According to r2SCAN, Cu5Ge2 [No. 160] has a ⟨q_Bader⟩(Cu) of 0.02 e and a ⟨q_Bader⟩(Ge) of -0.06 e.
According to r2SCAN, RbK2TbV2O8 [No. 164] has a ⟨q_Bader⟩(Rb) of 0.89 e, a ⟨q_Bader⟩(K) of 0.86 e, a ⟨q_Bader⟩(Tb) of 2.24 e, a ⟨q_Bader⟩(V) of 2.24 e and a ⟨q_Bader⟩(O) of -1.17 e.
At the r2SCAN level, ordered Sr0.5Ca0.5Ag [No. 123] shows a ⟨q_Bader⟩(Sr) of 1.27 e, a ⟨q_Bader⟩(Ca) of 1.34 e and a ⟨q_Bader⟩(Ag) of -1.31 e.
According to r2SCAN+rVV10, InGaS3 [No. 1] has a ⟨q_Bader⟩(In) of 1.40 e, a ⟨q_Bader⟩(Ga) of 1.31 e and a ⟨q_Bader⟩(S) of -0.90 e.
According to r2SCAN, La10MgTi7O30 [No. 143] has a ⟨q_Bader⟩(La) of 2.16 e, a ⟨q_Bader⟩(Mg) of 1.75 e, a ⟨q_Bader⟩(Ti) of 2.30 e and a ⟨q_Bader⟩(O) of -1.32 e.
According to r2SCAN, NaAl(CO3)(OH)2 [Imma] has a ⟨q_Bader⟩(Na) of 0.90 e, a ⟨q_Bader⟩(Al) of 2.60 e, a ⟨q_Bader⟩(H) of 0.65 e, a ⟨q_Bader⟩(C) of 2.37 e and a ⟨q_Bader⟩(O) of -1.43 e.
According to r2SCAN, Au3Sb2 [No. 164] has a ⟨q_Bader⟩(Au) of -0.42 e and a ⟨q_Bader⟩(Sb) of 0.63 e.
At the r2SCAN level, Sc3Ni7Zn2 [No. 166] shows a ⟨q_Bader⟩(Sc) of 1.56 e, a ⟨q_Bader⟩(Ni) of -0.63 e and a ⟨q_Bader⟩(Zn) of -0.13 e.